crystal	system	functional	magnetic moment within the departing fragment's atomic spheres at 13.03 fs [μB]	magnetic moment within the departing fragment's atomic spheres at 23.35 fs [μB]	magnetic moment within the departing fragment's atomic spheres at 36.22 fs [μB]	magnetic moment within the departing fragment's atomic spheres at 49.63 fs [μB]	magnetic moment within the departing fragment's atomic spheres at 65.52 fs [μB]	magnetic moment within the departing fragment's atomic spheres at 81.68 fs [μB]
m-HfO2(-111) (bare, then O exchanged for 2 Br, 3.1/nm²)	recoil ejection of HfBr from the surface, single trajectory, E_recoil = 27.44 eV, HfBr with its bridging ligands kicked collectively along the outward normal, 4 Hf–O + 1 Hf–Br + 1 Br–Hf bonds to the surface, Hf depth 2.50 Å below the top atom, cell area 1.31 nm², 0 K, leaving fragment = kicked atoms + ligands still attached − any lost	r2SCAN molecular dynamics	0.00	0.00	0.00	0.00	0.00	0.00